Relaxed structures from a DFT study of H2O adsorbed on Ir(111) precovered with 1.9 (Cp) per nm²

They can include metastable forms and reference structures, such as a clean host or a free molecule. Learned potentials proposed many of the starting structures, and made any amorphous part.

A slab (C15H17Ir150O), relaxed in rev-vdW-DF2 with the first 100 atoms held:
183
Lattice="13.643 0 0 -6.8215 11.8152 0 0 0 27.5" pbc="T T F"
Ir 1.364 0.788 6
Ir 4.093 0.788 6
Ir 6.821 0.788 6
Ir 9.55 0.788 6
Ir 12.279 0.788 6
Ir 0 3.151 6
Ir 2.729 3.151 6
Ir 5.457 3.151 6
Ir 8.186 3.151 6
Ir 10.914 3.151 6
Ir -1.364 5.514 6
Ir 1.364 5.514 6
Ir 4.093 5.514 6
Ir 6.822 5.514 6
Ir 9.55 5.514 6
Ir -2.729 7.877 6
Ir 0 7.877 6
Ir 2.729 7.877 6
Ir 5.457 7.877 6
Ir 8.186 7.877 6
Ir -4.093 10.24 6
Ir -1.364 10.24 6
Ir 1.364 10.24 6
Ir 4.093 10.24 6
Ir 6.822 10.24 6
Ir 0 0 8.228
Ir 2.729 0 8.228
Ir 5.457 0 8.228
Ir 8.186 0 8.228
Ir 10.914 0 8.228
Ir -1.364 2.363 8.228
Ir 1.364 2.363 8.228
Ir 4.093 2.363 8.228
Ir 6.822 2.363 8.228
Ir 9.55 2.363 8.228
Ir -2.729 4.726 8.228
Ir 0 4.726 8.228
Ir 2.729 4.726 8.228
Ir 5.457 4.726 8.228
Ir 8.186 4.726 8.228
Ir -4.093 7.089 8.228
Ir -1.364 7.089 8.228
Ir 1.364 7.089 8.228
Ir 4.093 7.089 8.228
Ir 6.821 7.089 8.228
Ir -5.457 9.452 8.228
Ir -2.729 9.452 8.228
Ir 0 9.452 8.228
Ir 2.729 9.452 8.228
Ir 5.457 9.452 8.228
Ir 0 1.575 10.456
Ir 2.729 1.575 10.456
Ir 5.457 1.575 10.456
Ir 8.186 1.575 10.456
Ir 10.914 1.575 10.456
Ir -1.364 3.938 10.456
Ir 1.364 3.938 10.456
Ir 4.093 3.938 10.456
Ir 6.822 3.938 10.456
Ir 9.55 3.938 10.456
Ir -2.729 6.301 10.456
Ir 0 6.301 10.456
Ir 2.729 6.301 10.456
Ir 5.457 6.301 10.456
Ir 8.186 6.301 10.456
Ir -4.093 8.665 10.456
Ir -1.364 8.665 10.456
Ir 1.364 8.665 10.456
Ir 4.093 8.665 10.456
Ir 6.821 8.665 10.456
Ir -5.457 11.027 10.456
Ir -2.729 11.027 10.456
Ir 0 11.027 10.456
Ir 2.729 11.027 10.456
Ir 5.457 11.027 10.456
Ir 1.364 0.788 12.684
Ir 4.093 0.788 12.684
Ir 6.821 0.788 12.684
Ir 9.55 0.788 12.684
Ir 12.279 0.788 12.684
Ir 0 3.151 12.684
Ir 2.729 3.151 12.684
Ir 5.457 3.151 12.684
Ir 8.186 3.151 12.684
Ir 10.914 3.151 12.684
Ir -1.364 5.514 12.684
Ir 1.364 5.514 12.684
Ir 4.093 5.514 12.684
Ir 6.822 5.514 12.684
Ir 9.55 5.514 12.684
Ir -2.729 7.877 12.684
Ir 0 7.877 12.684
Ir 2.729 7.877 12.684
Ir 5.457 7.877 12.684
Ir 8.186 7.877 12.684
Ir -4.093 10.24 12.684
Ir -1.364 10.24 12.684
Ir 1.364 10.24 12.684
Ir 4.093 10.24 12.684
Ir 6.822 10.24 12.684
Ir 2.734 0.002 14.9
Ir 5.463 0.018 14.917
Ir 8.194 0.004 14.897
Ir 10.92 0.002 14.915
Ir 1.37 2.358 14.9
Ir 4.098 2.364 14.908
Ir 6.811 2.356 14.908
Ir 9.565 2.361 14.916
Ir 12.265 2.353 14.908
Ir -2.725 4.74 14.907
Ir 0 4.725 14.892
Ir 2.749 4.726 14.921
Ir 5.451 4.716 14.904
Ir 8.186 4.731 14.904
Ir -4.089 7.093 14.911
Ir -1.382 7.084 14.9
Ir 1.368 7.091 14.906
Ir 4.095 7.087 14.902
Ir 6.832 7.087 14.898
Ir -2.742 9.446 14.912
Ir -5.442 9.45 14.916
Ir -0.004 9.455 14.887
Ir 2.737 9.462 14.899
Ir 5.466 9.47 14.91
Ir 6.809 11.809 14.909
Ir 0.024 1.595 17.048
Ir 8.176 1.58 17.05
Ir 6.843 3.952 17.049
Ir -1.325 8.68 17.045
Ir 2.705 1.56 17.143
Ir 9.548 3.925 17.052
Ir -1.344 3.957 17.069
Ir 1.33 3.952 17.052
Ir 0.008 6.296 17.069
Ir 2.722 6.31 17.096
Ir 5.46 6.316 17.068
Ir 4.099 8.637 17.057
Ir 1.351 8.671 17.082
Ir 6.805 8.669 17.054
Ir -5.445 11.033 17.067
Ir -2.726 11.015 17.057
Ir 0.013 11.01 17.069
Ir 2.705 11.009 17.148
Ir 8.16 6.289 17.153
Ir 5.477 1.554 17.279
Ir 10.907 1.604 17.272
Ir 4.09 3.959 17.255
Ir -2.709 6.283 17.275
Ir -4.099 8.69 17.275
Ir 5.476 11.009 17.279
C 3.212 1.853 19.191
C 8.674 6.584 19.198
C 3.216 11.31 19.196
C 10.228 0.977 19.272
C 4.596 1.289 19.276
C 11.633 1.286 19.31
C 5.552 2.362 19.316
C 3.395 3.334 19.262
C 4.797 3.647 19.307
C 10.053 6.009 19.276
C -2.622 7.071 19.315
C 8.873 8.065 19.277
C -3.364 8.364 19.316
C 4.599 10.745 19.277
C 5.56 11.813 19.313
H 1.929 7.104 19.501
H 3.472 7.18 19.463
H 2.621 3.999 19.648
O 2.731 6.542 19.571
H 4.787 0.295 19.683
H 9.453 1.632 19.673
H 12.054 2.192 19.748
H 5.206 4.557 19.746
H 10.234 5.011 19.677
H 8.103 8.723 19.68
H 4.787 9.75 19.685
H 2.442 1.407 19.832
H 6.545 2.285 19.758
H 7.904 6.142 19.843
H -1.627 6.982 19.751
H -2.937 9.266 19.755
H 2.444 10.865 19.837
H 6.555 11.732 19.754

A slab (C15H17Ir150O), relaxed in rev-vdW-DF2 with the first 100 atoms held:
183
Lattice="13.643 0 0 -6.8215 11.8152 0 0 0 27.5" pbc="T T F"
Ir 1.364 0.788 6
Ir 4.093 0.788 6
Ir 6.821 0.788 6
Ir 9.55 0.788 6
Ir 12.279 0.788 6
Ir 0 3.151 6
Ir 2.729 3.151 6
Ir 5.457 3.151 6
Ir 8.186 3.151 6
Ir 10.914 3.151 6
Ir -1.364 5.514 6
Ir 1.364 5.514 6
Ir 4.093 5.514 6
Ir 6.822 5.514 6
Ir 9.55 5.514 6
Ir -2.729 7.877 6
Ir 0 7.877 6
Ir 2.729 7.877 6
Ir 5.457 7.877 6
Ir 8.186 7.877 6
Ir -4.093 10.24 6
Ir -1.364 10.24 6
Ir 1.364 10.24 6
Ir 4.093 10.24 6
Ir 6.822 10.24 6
Ir 0 0 8.228
Ir 2.729 0 8.228
Ir 5.457 0 8.228
Ir 8.186 0 8.228
Ir 10.914 0 8.228
Ir -1.364 2.363 8.228
Ir 1.364 2.363 8.228
Ir 4.093 2.363 8.228
Ir 6.822 2.363 8.228
Ir 9.55 2.363 8.228
Ir -2.729 4.726 8.228
Ir 0 4.726 8.228
Ir 2.729 4.726 8.228
Ir 5.457 4.726 8.228
Ir 8.186 4.726 8.228
Ir -4.093 7.089 8.228
Ir -1.364 7.089 8.228
Ir 1.364 7.089 8.228
Ir 4.093 7.089 8.228
Ir 6.821 7.089 8.228
Ir -5.457 9.452 8.228
Ir -2.729 9.452 8.228
Ir 0 9.452 8.228
Ir 2.729 9.452 8.228
Ir 5.457 9.452 8.228
Ir 0 1.575 10.456
Ir 2.729 1.575 10.456
Ir 5.457 1.575 10.456
Ir 8.186 1.575 10.456
Ir 10.914 1.575 10.456
Ir -1.364 3.938 10.456
Ir 1.364 3.938 10.456
Ir 4.093 3.938 10.456
Ir 6.822 3.938 10.456
Ir 9.55 3.938 10.456
Ir -2.729 6.301 10.456
Ir 0 6.301 10.456
Ir 2.729 6.301 10.456
Ir 5.457 6.301 10.456
Ir 8.186 6.301 10.456
Ir -4.093 8.665 10.456
Ir -1.364 8.665 10.456
Ir 1.364 8.665 10.456
Ir 4.093 8.665 10.456
Ir 6.821 8.665 10.456
Ir -5.457 11.027 10.456
Ir -2.729 11.027 10.456
Ir 0 11.027 10.456
Ir 2.729 11.027 10.456
Ir 5.457 11.027 10.456
Ir 1.364 0.788 12.684
Ir 4.093 0.788 12.684
Ir 6.821 0.788 12.684
Ir 9.55 0.788 12.684
Ir 12.279 0.788 12.684
Ir 0 3.151 12.684
Ir 2.729 3.151 12.684
Ir 5.457 3.151 12.684
Ir 8.186 3.151 12.684
Ir 10.914 3.151 12.684
Ir -1.364 5.514 12.684
Ir 1.364 5.514 12.684
Ir 4.093 5.514 12.684
Ir 6.822 5.514 12.684
Ir 9.55 5.514 12.684
Ir -2.729 7.877 12.684
Ir 0 7.877 12.684
Ir 2.729 7.877 12.684
Ir 5.457 7.877 12.684
Ir 8.186 7.877 12.684
Ir -4.093 10.24 12.684
Ir -1.364 10.24 12.684
Ir 1.364 10.24 12.684
Ir 4.093 10.24 12.684
Ir 6.822 10.24 12.684
Ir 0.003 0.018 14.903
Ir 2.728 0.019 14.905
Ir 5.455 -0.001 14.898
Ir -1.347 2.357 14.917
Ir 1.364 2.365 14.912
Ir 4.081 2.354 14.928
Ir 6.817 2.362 14.901
Ir 9.556 2.367 14.884
Ir -2.725 4.742 14.917
Ir 0.007 4.73 14.92
Ir 2.724 4.73 14.916
Ir 5.455 4.743 14.917
Ir 8.19 4.732 14.879
Ir -4.075 7.08 14.905
Ir -1.364 7.089 14.915
Ir 1.363 7.08 14.921
Ir 4.092 7.09 14.915
Ir 6.803 7.08 14.903
Ir -2.711 9.44 14.902
Ir -0.012 9.439 14.909
Ir 2.742 9.441 14.917
Ir 5.443 9.441 14.903
Ir 8.183 9.453 14.905
Ir 1.363 11.812 14.892
Ir 4.1 11.81 14.885
Ir -1.399 3.917 17.04
Ir 4.125 3.927 17.041
Ir -4.123 8.681 17.043
Ir 1.362 8.706 17.039
Ir 6.85 8.681 17.046
Ir -5.459 10.991 17.047
Ir 5.467 1.571 17.094
Ir 8.199 1.575 17.088
Ir 10.888 1.563 17.071
Ir 1.36 3.942 17.136
Ir 6.847 3.938 17.073
Ir 9.526 3.921 17.075
Ir 0.002 6.299 17.137
Ir 2.724 6.301 17.138
Ir 8.183 6.278 17.06
Ir -2.718 11.031 17.06
Ir 0.011 11.045 17.078
Ir 5.436 11.039 17.066
Ir 2.726 11.056 17.074
Ir -0.04 1.564 17.276
Ir 2.747 1.559 17.266
Ir -2.761 6.277 17.274
Ir 5.483 6.28 17.281
Ir -1.36 8.701 17.277
Ir 4.084 8.703 17.275
C 1.36 3.366 19.188
C -0.504 6.586 19.188
C 3.223 6.596 19.19
C 0.621 1.086 19.312
C 2.11 1.091 19.308
C 0.176 2.453 19.274
C 2.548 2.459 19.267
C -1.885 6.014 19.27
C 4.604 6.023 19.276
C -2.85 7.08 19.308
C 5.571 7.088 19.314
C -0.699 8.068 19.272
C 3.422 8.079 19.272
C -2.105 8.371 19.31
C 4.828 8.379 19.311
H 6.079 0.611 19.496
H 6.533 2.085 19.482
O 5.727 1.526 19.557
H 2.688 0.278 19.749
H -0.779 2.784 19.687
H 3.508 2.785 19.669
H -2.074 5.021 19.681
H 4.789 5.03 19.691
H 0.068 8.725 19.685
H 2.657 8.74 19.682
H 0.051 0.268 19.754
H 1.361 4.246 19.843
H 0.258 6.145 19.844
H 2.461 6.158 19.847
H -3.843 6.993 19.75
H 6.563 7 19.756
H -2.528 9.272 19.755
H 5.25 9.283 19.751

A slab (C15H17Ir150O), relaxed in rev-vdW-DF2 with the first 100 atoms held:
183
Lattice="13.643 0 0 -6.8215 11.8152 0 0 0 27.5" pbc="T T F"
Ir 1.364 0.788 6
Ir 4.093 0.788 6
Ir 6.821 0.788 6
Ir 9.55 0.788 6
Ir 12.279 0.788 6
Ir 0 3.151 6
Ir 2.729 3.151 6
Ir 5.457 3.151 6
Ir 8.186 3.151 6
Ir 10.914 3.151 6
Ir -1.364 5.514 6
Ir 1.364 5.514 6
Ir 4.093 5.514 6
Ir 6.822 5.514 6
Ir 9.55 5.514 6
Ir -2.729 7.877 6
Ir 0 7.877 6
Ir 2.729 7.877 6
Ir 5.457 7.877 6
Ir 8.186 7.877 6
Ir -4.093 10.24 6
Ir -1.364 10.24 6
Ir 1.364 10.24 6
Ir 4.093 10.24 6
Ir 6.822 10.24 6
Ir 0 0 8.228
Ir 2.729 0 8.228
Ir 5.457 0 8.228
Ir 8.186 0 8.228
Ir 10.914 0 8.228
Ir -1.364 2.363 8.228
Ir 1.364 2.363 8.228
Ir 4.093 2.363 8.228
Ir 6.822 2.363 8.228
Ir 9.55 2.363 8.228
Ir -2.729 4.726 8.228
Ir 0 4.726 8.228
Ir 2.729 4.726 8.228
Ir 5.457 4.726 8.228
Ir 8.186 4.726 8.228
Ir -4.093 7.089 8.228
Ir -1.364 7.089 8.228
Ir 1.364 7.089 8.228
Ir 4.093 7.089 8.228
Ir 6.821 7.089 8.228
Ir -5.457 9.452 8.228
Ir -2.729 9.452 8.228
Ir 0 9.452 8.228
Ir 2.729 9.452 8.228
Ir 5.457 9.452 8.228
Ir 0 1.575 10.456
Ir 2.729 1.575 10.456
Ir 5.457 1.575 10.456
Ir 8.186 1.575 10.456
Ir 10.914 1.575 10.456
Ir -1.364 3.938 10.456
Ir 1.364 3.938 10.456
Ir 4.093 3.938 10.456
Ir 6.822 3.938 10.456
Ir 9.55 3.938 10.456
Ir -2.729 6.301 10.456
Ir 0 6.301 10.456
Ir 2.729 6.301 10.456
Ir 5.457 6.301 10.456
Ir 8.186 6.301 10.456
Ir -4.093 8.665 10.456
Ir -1.364 8.665 10.456
Ir 1.364 8.665 10.456
Ir 4.093 8.665 10.456
Ir 6.821 8.665 10.456
Ir -5.457 11.027 10.456
Ir -2.729 11.027 10.456
Ir 0 11.027 10.456
Ir 2.729 11.027 10.456
Ir 5.457 11.027 10.456
Ir 1.364 0.788 12.684
Ir 4.093 0.788 12.684
Ir 6.821 0.788 12.684
Ir 9.55 0.788 12.684
Ir 12.279 0.788 12.684
Ir 0 3.151 12.684
Ir 2.729 3.151 12.684
Ir 5.457 3.151 12.684
Ir 8.186 3.151 12.684
Ir 10.914 3.151 12.684
Ir -1.364 5.514 12.684
Ir 1.364 5.514 12.684
Ir 4.093 5.514 12.684
Ir 6.822 5.514 12.684
Ir 9.55 5.514 12.684
Ir -2.729 7.877 12.684
Ir 0 7.877 12.684
Ir 2.729 7.877 12.684
Ir 5.457 7.877 12.684
Ir 8.186 7.877 12.684
Ir -4.093 10.24 12.684
Ir -1.364 10.24 12.684
Ir 1.364 10.24 12.684
Ir 4.093 10.24 12.684
Ir 6.822 10.24 12.684
Ir 0.002 0.002 14.893
Ir 8.183 0.013 14.911
Ir 10.913 0.02 14.9
Ir 1.361 2.381 14.916
Ir 4.091 2.368 14.903
Ir 6.833 2.351 14.916
Ir 9.549 2.361 14.914
Ir 12.269 2.355 14.907
Ir 0.01 4.718 14.908
Ir 2.725 4.726 14.914
Ir 5.449 4.722 14.904
Ir 8.193 4.721 14.903
Ir 10.911 4.722 14.904
Ir -4.087 7.093 14.898
Ir -1.359 7.103 14.919
Ir 1.373 7.077 14.902
Ir 4.077 7.079 14.912
Ir 6.824 7.085 14.893
Ir -5.446 9.449 14.899
Ir -0.015 9.444 14.91
Ir -2.725 9.453 14.913
Ir 2.725 9.451 14.894
Ir 5.459 9.452 14.893
Ir -4.074 11.813 14.917
Ir -1.373 11.808 14.906
Ir -1.353 3.94 17.049
Ir -0.014 6.307 17.047
Ir 0.014 11.031 17.049
Ir 2.731 10.99 17.046
Ir -0.005 1.556 17.073
Ir 2.727 1.56 17.06
Ir 5.448 1.584 17.068
Ir 4.118 3.926 17.149
Ir 6.803 3.958 17.055
Ir -2.727 6.276 17.057
Ir 5.492 6.323 17.055
Ir 8.174 6.306 17.075
Ir -4.122 8.647 17.143
Ir 1.386 8.675 17.061
Ir 4.098 8.687 17.079
Ir 6.812 8.664 17.077
Ir -5.487 11.035 17.053
Ir 5.469 11.013 17.069
Ir 9.549 3.969 17.155
Ir 8.16 1.571 17.27
Ir 10.94 1.568 17.27
Ir 1.349 3.918 17.278
Ir 2.744 6.332 17.27
Ir -1.349 8.642 17.274
Ir -2.743 11.052 17.27
C 9.548 3.372 19.2
C 3.608 4.222 19.195
C -3.615 8.931 19.194
C 8.813 1.091 19.313
C 10.303 1.096 19.317
C 8.366 2.457 19.275
C 10.735 2.466 19.279
C 2.226 3.655 19.277
C 1.266 4.726 19.317
C 3.42 5.704 19.272
C 2.017 6.013 19.315
C -2.233 8.365 19.275
C -1.275 9.436 19.316
C -3.431 10.412 19.279
C -2.028 10.722 19.317
H 0.087 0.092 19.458
H 2.039 2.66 19.687
H 7.41 2.794 19.679
H 11.69 2.803 19.683
H 4.197 6.359 19.669
H -2.047 7.368 19.676
H -4.215 11.054 19.686
H 8.247 0.269 19.751
H 10.887 0.288 19.758
H 4.377 3.776 19.837
H 9.542 4.261 19.841
H 0.273 4.644 19.761
H 1.603 6.919 19.757
H -4.389 8.48 19.827
H -0.28 9.355 19.757
H -1.615 11.628 19.761
H 6.642 10.546 20.076
O 6.899 11.452 20.33

A slab (C15H17Ir150O), relaxed in rev-vdW-DF2 with the first 100 atoms held:
183
Lattice="13.643 0 0 -6.8215 11.8152 0 0 0 27.5" pbc="T T F"
Ir 1.364 0.788 6
Ir 4.093 0.788 6
Ir 6.821 0.788 6
Ir 9.55 0.788 6
Ir 12.279 0.788 6
Ir 0 3.151 6
Ir 2.729 3.151 6
Ir 5.457 3.151 6
Ir 8.186 3.151 6
Ir 10.914 3.151 6
Ir -1.364 5.514 6
Ir 1.364 5.514 6
Ir 4.093 5.514 6
Ir 6.822 5.514 6
Ir 9.55 5.514 6
Ir -2.729 7.877 6
Ir 0 7.877 6
Ir 2.729 7.877 6
Ir 5.457 7.877 6
Ir 8.186 7.877 6
Ir -4.093 10.24 6
Ir -1.364 10.24 6
Ir 1.364 10.24 6
Ir 4.093 10.24 6
Ir 6.822 10.24 6
Ir 0 0 8.228
Ir 2.729 0 8.228
Ir 5.457 0 8.228
Ir 8.186 0 8.228
Ir 10.914 0 8.228
Ir -1.364 2.363 8.228
Ir 1.364 2.363 8.228
Ir 4.093 2.363 8.228
Ir 6.822 2.363 8.228
Ir 9.55 2.363 8.228
Ir -2.729 4.726 8.228
Ir 0 4.726 8.228
Ir 2.729 4.726 8.228
Ir 5.457 4.726 8.228
Ir 8.186 4.726 8.228
Ir -4.093 7.089 8.228
Ir -1.364 7.089 8.228
Ir 1.364 7.089 8.228
Ir 4.093 7.089 8.228
Ir 6.821 7.089 8.228
Ir -5.457 9.452 8.228
Ir -2.729 9.452 8.228
Ir 0 9.452 8.228
Ir 2.729 9.452 8.228
Ir 5.457 9.452 8.228
Ir 0 1.575 10.456
Ir 2.729 1.575 10.456
Ir 5.457 1.575 10.456
Ir 8.186 1.575 10.456
Ir 10.914 1.575 10.456
Ir -1.364 3.938 10.456
Ir 1.364 3.938 10.456
Ir 4.093 3.938 10.456
Ir 6.822 3.938 10.456
Ir 9.55 3.938 10.456
Ir -2.729 6.301 10.456
Ir 0 6.301 10.456
Ir 2.729 6.301 10.456
Ir 5.457 6.301 10.456
Ir 8.186 6.301 10.456
Ir -4.093 8.665 10.456
Ir -1.364 8.665 10.456
Ir 1.364 8.665 10.456
Ir 4.093 8.665 10.456
Ir 6.821 8.665 10.456
Ir -5.457 11.027 10.456
Ir -2.729 11.027 10.456
Ir 0 11.027 10.456
Ir 2.729 11.027 10.456
Ir 5.457 11.027 10.456
Ir 1.364 0.788 12.684
Ir 4.093 0.788 12.684
Ir 6.821 0.788 12.684
Ir 9.55 0.788 12.684
Ir 12.279 0.788 12.684
Ir 0 3.151 12.684
Ir 2.729 3.151 12.684
Ir 5.457 3.151 12.684
Ir 8.186 3.151 12.684
Ir 10.914 3.151 12.684
Ir -1.364 5.514 12.684
Ir 1.364 5.514 12.684
Ir 4.093 5.514 12.684
Ir 6.822 5.514 12.684
Ir 9.55 5.514 12.684
Ir -2.729 7.877 12.684
Ir 0 7.877 12.684
Ir 2.729 7.877 12.684
Ir 5.457 7.877 12.684
Ir 8.186 7.877 12.684
Ir -4.093 10.24 12.684
Ir -1.364 10.24 12.684
Ir 1.364 10.24 12.684
Ir 4.093 10.24 12.684
Ir 6.822 10.24 12.684
Ir 5.455 0.011 14.909
Ir 8.183 0.012 14.897
Ir 4.107 2.349 14.919
Ir -1.363 2.363 14.893
Ir 1.368 2.363 14.893
Ir 6.821 2.36 14.913
Ir 9.534 2.35 14.911
Ir -2.729 4.728 14.892
Ir 0 4.745 14.912
Ir 2.729 4.735 14.904
Ir 5.461 4.722 14.902
Ir 8.18 4.722 14.905
Ir -4.088 7.107 14.918
Ir -1.353 7.083 14.901
Ir 1.362 7.092 14.913
Ir 4.088 7.087 14.903
Ir 6.825 7.094 14.902
Ir -2.74 9.445 14.911
Ir 0.012 9.447 14.91
Ir 2.712 9.447 14.917
Ir 5.463 9.448 14.905
Ir -5.453 9.451 14.913
Ir -6.801 11.807 14.91
Ir -4.099 11.807 14.9
Ir 4.092 11.812 14.893
Ir -1.376 8.671 17.041
Ir -2.719 11.033 17.045
Ir -0.001 11.015 17.041
Ir -0.006 1.592 17.078
Ir 2.707 1.591 17.071
Ir 10.93 1.575 17.077
Ir -1.377 3.924 17.082
Ir 1.359 3.904 17.055
Ir 4.069 3.95 17.055
Ir 6.82 3.967 17.148
Ir 9.584 3.951 17.056
Ir -2.73 6.278 17.066
Ir 2.756 6.287 17.149
Ir 5.457 6.3 17.072
Ir 8.191 6.275 17.061
Ir 6.793 8.649 17.147
Ir 4.113 8.678 17.057
Ir 2.749 11.043 17.066
Ir 5.434 11.05 17.054
Ir 5.429 1.572 17.275
Ir 8.216 1.576 17.27
Ir -0.017 6.278 17.269
Ir -4.078 8.64 17.275
Ir 1.374 8.694 17.274
Ir -5.472 11.054 17.268
C 6.82 3.373 19.195
C 2.244 6.589 19.194
C 7.303 8.94 19.195
C 6.089 1.091 19.315
C 7.579 1.098 19.317
C 5.639 2.457 19.274
C 8.009 2.469 19.273
C 0.867 6.011 19.272
C -0.102 7.072 19.313
C 2.046 8.07 19.278
C 0.639 8.365 19.315
C 8.684 8.37 19.275
C -3.997 9.439 19.316
C 7.493 10.42 19.275
C -4.747 10.727 19.315
H 3.996 10.96 19.389
H 4.683 2.792 19.68
H 8.965 2.818 19.668
H 0.688 5.011 19.669
H 8.869 7.373 19.677
H 2.807 8.731 19.698
H 6.715 11.068 19.68
H 5.521 0.271 19.757
H 8.164 0.286 19.754
H 6.815 4.263 19.837
H 3.019 6.145 19.832
H -1.095 6.975 19.754
H 6.528 8.497 19.833
H 0.219 9.267 19.762
H -3.004 9.355 19.76
H -4.332 11.634 19.756
O 3.906 11.002 20.371
H 10.886 0.127 20.564
